First-principles data

r²SCAN+D3(BJ)+SOC run on (110) tetragonal Nb₅Ta₂ surface (I4/mmm, no. 139), 11.6 Å film finished: E_surf = 2.79 J/m2